Simulation summary

We ran rev-vdW-DF2 on a neutral vacant Sc site (VSc) (next to 1 In, 7 Pd and 6 Sc) in Sc$_{6}$Pd$_{5}$In (C2/m) (24-atom cell) and found that its density of electronic states g(E) within roughly 0.4 eV on either side of the Fermi level is 0.729 states/eV per atom.

When Zr$_{6}$Bi$_{2}$As (P31m) is calculated with LDA, the density of electronic states g(E) within roughly 0.4 eV on either side of the Fermi level is 0.859 states/eV per atom.

We ran r²SCAN on Mn substituting for Cu in SrCuO2 (Cmcm) (1 in 8) and found that its density of electronic states g(E) within roughly 0.4 eV on either side of the Fermi level is 0.158 states/eV per atom and its largest on-site spin moment is 3.341 μ_B.

We ran r2SCAN+SOC on a neutral Ag-on-Ir antisite in MgIrAgIn (F-43m) (32-atom cell) and found that its density of electronic states g(E) within roughly 0.4 eV on either side of the Fermi level is 0.374 states/eV per atom.

When a Sb substitutional on Te (SbTe) in HfTaSe$_{3}$Te (P3m1) (1 in 4) is calculated with HSE06+D3(BJ), the density of electronic states g(E) within roughly 0.4 eV on either side of the Fermi level is 0.302 states/eV per atom.

When Au$_{5}$Cu$_{2}$Ni$_{2}$ (Imm2) is calculated with PBEsol, the density of electronic states g(E) within roughly 0.4 eV on either side of the Fermi level is 0.715 states/eV per atom and the energy of mixing ΔE$_{mix}$ (reference states: Au$_{5}$Cu$_{4}$ and Au$_{5}$Ni$_{4}$, both in space group I4/mmm) is -4.504 meV/atom.

We ran HLE17 on a neutral vacant Ga site (VGa) (next to 2 Ga) in Ca$_{3}$Ga$_{3}$Si (P$\bar{1}$) (28-atom cell) and found that its density of electronic states g(E) within roughly 0.4 eV on either side of the Fermi level is 0.538 states/eV per atom.

When Ta24MoW11 (Cm) is calculated with HSE06, the density of electronic states g(E) within roughly 0.4 eV on either side of the Fermi level is 0.795 states/eV per atom.

We ran HSE12s on BaCuAs (P6$_{3}$/mmc) and found that its density of electronic states g(E) within roughly 0.4 eV on either side of the Fermi level is 0.051 states/eV per atom.

When BaZrP$_{2}$ (R$\bar{3}$m) is calculated with TM (remark: doubtful: the average over energy may be far from the value at the Fermi level itself, and can even change the other way), the density of electronic states g(E) within roughly 0.4 eV on either side of the Fermi level is 0.217 states/eV per atom.

When a Pt substitutional on Co (PtCo) in SrCoRuGe$_{2}$ (I$\bar{4}$m2) (1 in 5) is calculated with r2SCAN+rVV10, the density of electronic states g(E) within roughly 0.4 eV on either side of the Fermi level is 0.445 states/eV per atom.

When NbS$_{2}$ (P$\bar{6}$m2) is calculated with HSE06+D3(BJ), the density of electronic states g(E) within roughly 0.4 eV on either side of the Fermi level is 0.613 states/eV per atom.

When Au4Ag5InSn2 (P3m1) is calculated with PBEsol, the density of electronic states g(E) within roughly 0.4 eV on either side of the Fermi level is 0.296 states/eV per atom.

When a Pt substitutional on Pd (PtPd) (12-fold site) in La$_{3}$Pd$_{5}$Si (C2/m) (1 in 20) is calculated with WC, the density of electronic states g(E) within roughly 0.4 eV on either side of the Fermi level is 0.524 states/eV per atom.

When an O substitutional on C (OC) (site 2 of 8) in TaNbC$_{2}$ (R3m) (12.5% O) is calculated with MS-PBEl, the density of electronic states g(E) within roughly 0.4 eV on either side of the Fermi level is 0.354 states/eV per atom.

When a neutral Ge-on-Si antisite defect (GeSi) (site 3 of 7) in Si$_{7}$C$_{3}$Ge$_{4}$ (Cm) (42-atom cell) is calculated with GFN1-xTB (tight binding), the density of electronic states g(E) within roughly 0.4 eV on either side of the Fermi level is 0.053 states/eV per atom.